First-principles data

r2SCAN+rVV10 predicts that initially bare Cu(111), after adsorbing 13.7 Br per nm² (0.66 nm² cell) (remark: a rebuilt layer, which a real surface needn't reach; from a provisional projection) has a mean Br-Cu ICOHP (added Br bonded to 2 Cu) of -1.92 eV and a mean Br-Cu bond order ICOBI (added Br bonded to 2 Cu) of 0.32.